Al8PAs3Sb4 [C2] | vdW-DF-cx | calculated direct gap E_g,dir: 1.218 eV
Sr2Mn4Si3Ge [Amm2] | HSE (remark: doubtful: it includes the strain energy of another functional's geometry) | formation enthalpy: -0.08 eV per atom
CoIn2 [Fddd, No. 70], -1.5% uniaxial deformation along [001] | r²SCAN | ΔE vs. the undeformed cell: 2.002 meV/atom | uniaxial stress (+ tensile, − compressive): -2.334 GPa
KAuSe2O8 [P-1] | DFT-LDA (remark: doubtful) | hole eff. mass (directional harmonic avg.): 4.149 m_e
As2S2Se [R-3m], +1.5% biaxial strain in the (0001) plane | r2SCAN+D3(BJ) | electron effective mass m*: 0.18 m_e
RbAgSiCl6 [P312, No. 149] | r²SCAN | Hill shear modulus: 4.81 GPa | modulus of elasticity (Hill average): 13.15 GPa | C11: 30.85 GPa | C12: 21.72 GPa | C13: 10.76 GPa
C22H24S2 [P-1, No. 2], under an applied pressure of 1.5 GPa | r2SCAN+rVV10 (remark: doubtful) | hole eff. mass (directional harmonic avg.): 2.059 m_e
Cd3SbBr3 [Pm, No. 6] | HSE | volume: 38.7 Å³/atom